Simulation summary

Crystal, Space group, Case, Method, Calculated minimum direct band gap [eV]
VCoSi, "F-43m, no. 216", biaxially strained by -2% in the (001) plane, r2SCAN meta-GGA, 1.145